Simulation summary

| crystal | symmetry | method | energy relative to the C222 order [meV/atom] |
|---|---|---|---|
| Ga$_2$AlP$_3$ | No. 119 | GFN1-xTB (tight binding) | 5.262 |